4H-SiC (P63mc), La on Si's site, 4H polytype, quasi-cubic (k) Si site, neutral, 1 unpaired electron, 1e20 defects/cm³, averaged over directions by HSE06 (partly with r2SCAN force constants) + T-matrix and Boltzmann transport (remark: the same calculation in r2SCAN missed its lab check; leaves out scattering by the defect's spin or reorientation; from a small supercell, whose images affect the defect strongly; the force constants are rough) → phonon thermal conductivity at 300 K with the defect's mass mismatch but unchanged force constants 166 W/m-K, phonon thermal conductivity at 300 K with defect-induced force-constant changes but no mass difference 157 W/m-K